Calculated properties

compound  space group  functional  result
Ba2ZnBi3  Pmm2, orthorhombic  r2SCAN+rVV10  number of electrons in occupied 5p states per Ba atom 6.0; centre of gravity of the occupied Ba 5p states with respect to the Fermi energy -14.18 eV; number of electrons in occupied 3d states per Zn atom 10; centre of gravity of the occupied Zn 3d states with respect to the Fermi energy -7.60 eV; number of electrons in occupied 6s states per Bi atom 1.9; centre of gravity of the occupied Bi 6s states with respect to the Fermi energy -10.82 eV
Er5CoSb2  Pnma, orthorhombic  r2SCAN+rVV10  number of electrons in occupied 5d states per Er atom 2.2; centre of gravity of the occupied Er 5d states with respect to the Fermi energy -1.99 eV; number of electrons in occupied 3d states per Co atom 7.9; centre of gravity of the occupied Co 3d states with respect to the Fermi energy -1.68 eV; number of electrons in occupied 5s states per Sb atom 1.5; centre of gravity of the occupied Sb 5s states with respect to the Fermi energy -10.00 eV
La2NiAl7Ge4  P-421m  DFT-r2SCAN  number of electrons in occupied 3p states per Al atom 2.0; centre of gravity of the occupied Al 3p states with respect to the Fermi energy -3.99 eV; number of electrons in occupied 4s states per Ge atom 1.3; centre of gravity of the occupied Ge 4s states with respect to the Fermi energy -8.75 eV; number of electrons in occupied 4p states per Ge atom 3.0; centre of gravity of the occupied Ge 4p states with respect to the Fermi energy -3.00 eV
C2H2N10Rb2  P21/c, monoclinic  r2SCAN+rVV10  number of electrons in occupied 4p states per Rb atom 6.0; band center ε_4p − E_VBM of occupied Rb states -9.19 eV; number of electrons in occupied 2p states per C atom 2.1; band center ε_2p − E_VBM of occupied C states -5.96 eV; number of electrons in occupied 2p states per N atom 3.4; band center ε_2p − E_VBM of occupied N states -4.03 eV
CrNi3Rh12  P4/mmm, tetragonal  DFT-r2SCAN  number of electrons in occupied 3d states per Cr atom 4.9; centre of gravity of the occupied Cr 3d states with respect to the Fermi energy -2.39 eV; number of electrons in occupied 3d states per Ni atom 8.7; centre of gravity of the occupied Ni 3d states with respect to the Fermi energy -2.22 eV; number of electrons in occupied 4d states per Rh atom 8.2; centre of gravity of the occupied Rh 4d states with respect to the Fermi energy -3.06 eV
Sr3Cu4Sn4  Immm, orthorhombic  DFT-r2SCAN  number of electrons in occupied 3d states per Cu atom 9.8; centre of gravity of the occupied Cu 3d states with respect to the Fermi energy -2.97 eV; number of electrons in occupied 5s states per Sn atom 1.6; centre of gravity of the occupied Sn 5s states with respect to the Fermi energy -7.37 eV; number of electrons in occupied 5p states per Sn atom 3.6; centre of gravity of the occupied Sn 5p states with respect to the Fermi energy -2.16 eV
SrZn6Al4  P-6m2, hexagonal  DFT-r2SCAN  number of electrons in occupied 3d states per Zn atom 10; centre of gravity of the occupied Zn 3d states with respect to the Fermi energy -7.84 eV; number of electrons in occupied 3p states per Al atom 3.2; centre of gravity of the occupied Al 3p states with respect to the Fermi energy -3.42 eV
CaCuScS3  Pnma, orthorhombic  DFT-r2SCAN  number of electrons in occupied 3d states per Cu atom 9.7; band center ε_3d − E_VBM of occupied Cu states -2.20 eV; number of electrons in occupied 3d states per Sc atom 1.7; number of electrons in occupied 3p states per S atom 5.1; band center ε_3p − E_VBM of occupied S states -3.15 eV